DFT results

Calculations on Ag2Hg2GeO5 (No. 81) with r2SCAN+rVV10 yield a density of 8.51 g/cm³, an energy above competing phases of 40 meV/atom and a cohesive energy of 3.38 eV/atom. Calculations on Ag4P3 (No. 2) (spin-paired calculation) with r2SCAN+rVV10 yield a density of 6.86 g/cm³, a cohesive energy of 3.32 eV/atom and a states at Fermi level of 0.139 per eV per atom. Calculations on TaRhZn (No. 194) with r2SCAN meta-GGA yield a density of 13.06 g/cm³, an energy above competing phases of 89 meV/atom, a cohesive energy of 5.35 eV/atom and a states at Fermi level of 0.63 per eV per atom. Calculations on ordered BeTe0.5Se0.5 (No. 25) with r2SCAN+rVV10 yield a density of 4.74 g/cm³, an energy above competing phases of 36 meV/atom and a cohesive energy of 3.91 eV/atom.